DFT results

Mn(C3H2O4)(OH)(H2O)3⁻ (aq) (trigonal bipyramidal, sextet, ligand bound by 1 carboxyl O; ligand, in any protonation state: malonate) was studied in B3LYP-D4/C-PCM with no outer waters, where its largest harmonic wavenumber equals 3832 cm⁻¹.
Within B3LYP-D4/C-PCM with no outer waters, the [Ir(C3H4N2)(OH)(H2O)4]2+ cation in aqueous media (octahedral, singlet, ligand bound by 1 ring N, protonated at ring N; ligand, in any protonation state: imidazole) is found to have a largest harmonic wavenumber of 3784 cm⁻¹.
Within B3LYP-D4/C-PCM with no outer waters, aqueous [Mn(C6H5O2)(H2O)4]⁺ (octahedral, sextet, ligand bound by 1 phenolic O and 1 phenolic OH, protonated at coordinated phenolic O; ligand, in any protonation state: catecholate) is found to have a largest harmonic wavenumber of 3833 cm⁻¹.
Within B3LYP-D4/C-PCM with no outer waters, aqueous [Ge(C7H4O3)(OH)4]²⁻ (octahedral, singlet, ligand bound by 1 carboxyl O and 1 phenolic O; ligand, in any protonation state: salicylate) is found to have a largest harmonic wavenumber of 3811 cm⁻¹.